First-principles data

MnFe2Si (space group Fm-3m) by r²SCAN+SOC => DOS near EF (about ±0.2 eV) 0.914 states/eV per atom, max. atomic spin moment ms 2.885 μ_B, maximum absolute local orbital moment 0.021 μ_B